Calculated properties

Calculations on InGa4P5 [Imm2] (lattice parameters set to InGa4As5 values) with DFT-PBEsol yield a computed bandgap energy of 0.56 eV.
Calculations on t-ZrO2 (shear strain of +4.5% between the [100] and [001] directions) with DFT-PBEsol yield a strain energy of 2.328 meV atom⁻¹ and a σ_shear of 1.436 GPa.